Computed values

| crystal | system | method | remark | quadrupole coupling C_Q of ¹⁷O [MHz] | field-gradient asymmetry η |
|---|---|---|---|---|---|
| reduced-density amorphous InGaZnO4 (ρ = 5.24 g cm⁻³) | O atom (bonded to 1 In and 2 Zn; 2.97 Å from the defect) at interstitial H (charge -1; as H on metal; nearest metals Zn at 1.6 Å, In at 2.0 Å, Ga at 2.9 Å, Ga at 3.1 Å and In at 3.3 Å) | r2SCAN | such values missed their lab check; a learned potential made the glass; usually not the lowest form at this charge | 5.75 | 0.79 |